Computed values

DFT-PBEsol predicts that randomly placed Sb atoms on W sites in W (space group Im-3m) (3.0 per 100 lattice sites) has a r.m.s. atomic displacement √⟨u²⟩ relative to the lattice sites of 0.03 Å and a maximum principal strain relative to the perfect crystal at equal volume, in any cell, ±2 percentage points of 0.1 %.

DFT-PBEsol gives random substitution of aluminum by tungsten in cubic ruthenium monoaluminide (space group Pm-3m) (defect-to-lattice-site ratio 6.1:100, corresponding to 12% of the aluminum positions) a r.m.s. atomic displacement √⟨u²⟩ relative to the lattice sites of 0.03 Å and a maximum principal strain relative to the perfect crystal at equal volume, in any cell, ±2 percentage points of 0.2 %.

DFT-PBEsol gives random substitution of aluminum by indium in cubic nickel monoaluminide (space group Pm-3m) (defect-to-lattice-site ratio 6.1:100, corresponding to 12% of the aluminum positions) a r.m.s. atomic displacement √⟨u²⟩ relative to the lattice sites of 0.09 Å and a maximum principal strain relative to the perfect crystal at equal volume, in any cell, ±2 percentage points of 0.5 %.

DFT-PBEsol predicts that disorder due to antisite defects in orthorhombic ZrAl (space group Cmcm) (LRO parameter 0.00, ordered = 1, random = 0) (remark: the lattice partly rebuilt itself on relaxing; a cell changed shape, which a film might not allow) has a r.m.s. atomic displacement √⟨u²⟩ relative to the lattice sites of 0.72 Å and a maximum principal strain relative to the perfect crystal at equal volume, in any cell, ±2 percentage points of 14.4 %.

DFT-PBEsol predicts that random substitution of aluminum by magnesium in cubic aluminium (space group Fm-3m) (N<sub>defects</sub>/N<sub>sites</sub> = 25.0/100) has a r.m.s. atomic displacement √⟨u²⟩ relative to the lattice sites of 0.07 Å and a maximum principal strain relative to the perfect crystal at equal volume, in any cell, ±2 percentage points of 0.7 %.

DFT-PBEsol gives random substitution of copper by silver in cubic copper (space group Fm-3m) (N<sub>defects</sub>/N<sub>sites</sub> = 5.8/100) a r.m.s. atomic displacement √⟨u²⟩ relative to the lattice sites of 0.06 Å and a maximum principal strain relative to the perfect crystal at equal volume, in any cell, ±2 percentage points of 1.9 %.

DFT-PBEsol gives random substitution of titanium by hafnium in orthorhombic titanium disilicide (space group Fddd) (defect-to-lattice-site ratio 6.2:100, corresponding to 19% of the titanium positions) a r.m.s. atomic displacement √⟨u²⟩ relative to the lattice sites of 0.04 Å and a maximum principal strain relative to the perfect crystal at equal volume, in any cell, ±2 percentage points of 0.2 %.

DFT-PBEsol predicts that randomly placed Zr atoms on Al sites in Zr4Al3 (space group P6/mmm) (6.2 per 100 lattice sites, or 14% of the Al sites) has a r.m.s. atomic displacement √⟨u²⟩ relative to the lattice sites of 0.06 Å and a maximum principal strain relative to the perfect crystal at equal volume, in any cell, ±2 percentage points of 0.9 %.

DFT-PBEsol predicts that random substitution of iridium by bromine in cubic iridium (space group Fm-3m) (N<sub>defects</sub>/N<sub>sites</sub> = 5.8/100) has a r.m.s. atomic displacement √⟨u²⟩ relative to the lattice sites of 0.10 Å and a maximum principal strain relative to the perfect crystal at equal volume, in any cell, ±2 percentage points of 0.1 %.